Simulation summary

Mg2Zn2SnSiO8 in Imm2, no. 44 by rigid-ion Morse (force field) -> B_0 150 GPa
CoNiSi2 in P21 by DFT-PBEsol -> lattice constant a 4.423 Å, b 4.431 Å, unit-cell parameter c 4.433 Å, calculated density 6.643 g/cc, avg. NN distance r_NN 2.324 Å, β (conventional cell) 90.23 degrees
TaNbN2 in Pmm2, no. 25, v_{Nb}^{0} center, supercell size: 32 atoms by DFT-PBE -> mean density of states in a window of roughly ±0.4 eV centred on E_F 0.222 states/eV per atom
Pb5S3SeTe in R3m, no. 160, (11-20) surface, 8.6 Å thick layer by DFT-r2SCAN -> valence band maximum below the vacuum level 4.81 eV
TiAgAl2 in P4/mmm, (110) surface, 6.1 Å film by DFT-PBEsol -> mean density of states in a window of roughly ±0.2 eV centred on E_F 0.905 states/eV per atom
ZrSnSe4 in P2/m, sheet, 1 layer by PBE+D3(BJ) -> ΔE_f -0.70 eV per atom
LiAgBi2O6 in R3, no. 146 by DFT-r2SCAN (remark: doubtful: the cell and its end members may not have kept one structure) -> energy of mixing ΔE_mix (reference states: AgBiO3 and LiBiO3, both in space group R-3) 11.79 meV/atom
RuIr2Si6 in I4/mmm, no. 139, (1 0 0) surface, 7.9 Å thick layer by rVV10 -> mean density of states in a window of roughly ±0.2 eV centred on E_F 0.433 states/eV per atom
GaP (gallium(III) phosphide), (110) slab, thickness t ≈ 10 Å by PBE+D3(BJ) -> CBM depth below vacuum 4.29 eV
Pb2SSe in R-3m, (11-20) surface, 6.5 Å film by DFT-PBEsol (remark: doubtful: it includes the strain energy of another functional's geometry) -> γ_surf 0.71 J/m2
TaAsCl in R3m, no. 160, free-standing 2D crystal, 3L by DFT (LDA) -> calculated VBM–CBM gap 0.00 eV
TiNbSi2 in Immm, no. 71, (0 1 0) surface, 8.9 Å thick layer by WC (remark: doubtful: it includes the strain energy of another functional's geometry) -> γ_surf 1.47 J/m2
Sr4Sn2BiSbP4 in I4mm, no. 107 by r²SCAN+SOC -> ΔE_f -0.84 eV per atom
Mg4SeTe3 in P3m1, (11-20) surface, 11.3 Å film by DFT-PBE -> valence band maximum below the vacuum level 5.84 eV
Bi2O2Se (bismuth oxyselenide) in I4/mmm, no. 139, (1 0 1) surface, 3.7 Å thick layer by PW91 (remark: doubtful: it includes the strain energy of another functional's geometry) -> γ_surf 0.50 J/m2
In4Te2SeS in P3m1, no. 156, v_{S}^{0} center, supercell size: 32 atoms by PBE+D3(BJ) -> mean radial displacement of the defect's first coordination shell (positive outward) -0.305 Å, maximum change in position of a host atom 0.314 Å